formula  symmetry  method  result
Na4VO5H  #62  DFT-r2SCAN  calculated direct gap E_g^dir 4.41 eV
Sn3PtCa2  #8  DFT-r2SCAN  optical absorption per unit volume of a small spherical particle in water between 400 and 700 nm 14 μm²/μm³; optical absorption per unit volume of a small spherical particle in water between 700 and 1350 nm 5.2 μm²/μm³
La4NS3  #65  DFT-r2SCAN  ω_p 3.18 eV; Fermi velocity v_F (rms) 4.58 ×10⁵ m/s; ρλ 24.0 ×10⁻¹⁶ Ω m²; lowest Drude plasma frequency 3.08 eV; Drude plasma energy (maximum over directions) 3.33 eV; ρ_0λ along the best axis 21.0 ×10⁻¹⁶ Ω m²
IrCo4Fe  #123  DFT-r2SCAN  ρλ along the worst axis 12.6 ×10⁻¹⁶ Ω m²; transport spin polarization 46 %